| Compound | Symmetry | System | Functional | Result |
|---|---|---|---|---|
| NaCd2GaSe4 | I-4 | - | PBEsol | min. optical phonon freq. at Γ (imag. as negative) 40.54 cm-1 |
| monoclinic AgInTe$_2$O$_8$ | #12 | on the lattice of AgInSe2O8 | PBEsol | computed E$_{gap}$ 0.00 eV |
| orthorhombic K$_2$NaLiSSe | #25 | - | PBEsol | ΔE$_f$ -1.14 eV/atom |
| tetragonal Cu$_2$GaGe$_3$ | #115 | - | r2SCAN | mass density 6.930 g/cm^3; average distance from each atom to its closest neighbor 2.526 Å; cell parameter a 4.143 Å; cell length c 5.789 Å; mean distance d$_{avg}$ of the 4 nearest atoms from the Ge site 2.526 Å |